When TiSi₃C₄ (space group P3m1) (keeping the HfSi₃C₄ lattice) is calculated with HSE, the computed lowest direct bandgap is 1.804 eV.
When A15 Nb₃Al (space group Pm3̄n) is calculated with LDA, the volume per atom is 16.7 Å^3/atom.
When a sheet of Hf4S3Te3Se2 (-1% biaxial strain in its plane) is calculated with GGA-PBE, the electron work function is 4.97 eV.
We ran MACE-MPA-0+D3(BJ) (machine-learned potential) on In₆P₃As₂Sb (space group P3m1) (-1.5% biaxial (0001) strain at constant perpendicular cell length) and found that its E(ε) − E(0) is 5.798 meV per atom and its mean in-plane stress σ∥ (positive = tensile) is -2.277 GPa.